DFT results

formula, system, theory, remark, result
glassy Zn₀.₃₉Sn₀.₃₄Ga₀.₂₇O₁.₄₇₅, -, r2SCAN with HSE06's shift, a learned potential made the glass, refractive index at 633 nm 2.030
glassy Si₀.₉Ge₀.₁O₂, -, r2SCAN+rVV10, a learned potential made the glass, Cahill-Pohl minimum thermal conductivity at 300 K 1.0 W/(m K); Cahill-Pohl minimum thermal conductivity at high temperature 1.1 W/(m K); longitudinal speed of sound 5.68 km/s; transverse speed of sound 3.43 km/s
glassy Si₀.₆₉Mg₀.₂₁Al₀.₁O₁.₇₄, -, r2SCAN+rVV10, a learned potential made the glass, density 2.487 g/cm³; Young's modulus 78.290 GPa; mean coordination of the cations 4.132; mean bond length 1.731 Å; formation energy -2.988 eV/atom
amorphous GeO2, "B on Ge's site, mean over sites", HSE06, this method failed its lab check; a learned potential made the glass, transition level above valence band (0/-1) 2.08 eV; transition level below conduction band (0/-1) 3.15 eV